{"compound": "TaNiPt2", "space_group": "I4/mmm", "system": "(001) surface, nonmagnetic calculation", "method": "r²SCAN", "workfunction [eV]": 4.62}
{"compound": "Sr3BiO6", "space_group": "R-3", "method": "r²SCAN", "rigidity modulus [GPa]": 26, "modulus of elasticity [GPa]": 70}
{"compound": "ZrMn2", "space_group": "P6_3/mmc", "method": "r²SCAN", "magnetic moment [μB per atom]": 0.00}
{"compound": "HfTaBeSi", "space_group": "P2_1/m", "method": "r²SCAN", "E_f [eV atom⁻¹]": -0.63}
{"compound": "BaW2O6", "space_group": "C2/m", "method": "QSGW", "minimum direct band gap (QSGW) [eV]": 3.80}
{"compound": "ScRuGe", "space_group": "P-62m", "method": "r2SCAN+rVV10", "E_f [eV atom⁻¹]": -0.86}
{"compound": "Ag2HgGeSe4", "space_group": "I-42m", "method": "HSE06", "Heyd–Scuseria–Ernzerhof (HSE06) bulk modulus B [GPa]": 49.7, "HSE06 shear modulus G [GPa]": 16, "HSE06 Young's modulus [GPa]": 44}
{"compound": "Sr2MgTeO6", "space_group": "C2/m", "system": "(010) surface", "method": "r²SCAN", "surface energy per unit area [J/m^2]": 1.38}
{"compound": "OsGe", "space_group": "P213", "method": "HSE06", "computed band gap [eV]": 0.94}
{"compound": "Ti3Al5", "space_group": "Pmmm", "system": "(100) surface", "method": "r²SCAN", "surface energy per unit area [J/m^2]": 1.85}
{"compound": "Sc2WO6", "space_group": "P4_2/mnm", "method": "the RPA on a reaction (on r2SCAN's orbitals, with some energies from r2SCAN)", "remark": "from its rivals", "RPA-calculated mean Li half-cell voltage on discharge to 0.05 V [V]": 1.70}
{"compound": "Cd3AsI3", "space_group": "Pm", "method": "HSE06", "computed smallest direct band-gap energy E_g,dir [eV]": 1.85}
{"compound": "Hf3ZnO", "space_group": "Cmcm", "method": "r²SCAN", "crystallographic density D_x [g cm⁻³]": 12.67, "formation energy with respect to competing phases [meV per atom]": 40, "cohesive energy (E_coh) [eV atom⁻¹]": 5.91, "total density of states (TDOS) at E_F [per eV per atom]": 0.51}
{"compound": "LuNbO4", "space_group": "P4/mmm", "method": "r²SCAN", "magnetic moment [μB per atom]": 0.00}
{"compound": "SrZnSnSe4", "space_group": "Ama2", "system": "(110) surface", "method": "r2SCAN+rVV10", "IP [eV]": 6.16}
{"compound": "BaVF6", "space_group": "P-1", "method": "r2SCAN+U", "remark": "the magnetic order is undecided", "magnetic moment [μB per atom]": 0.12}